Computed values

At the PBEsol on r2SCAN geometries level, silver impurity atoms dissolved in HfC (hafnium carbide) [No. 225] (chemical potentials bounded by the elemental phases or spontaneous vacancy formation, competing compounds not considered) (remark: not checked against measurements) shows an equilibrium interstitial diffusion activation energy Q in the Hf-rich limit, measured from its lowest-energy site of 7.10 eV and an equilibrium interstitial diffusion activation energy Q in the C-rich limit, measured from its lowest-energy site of 5.88 eV.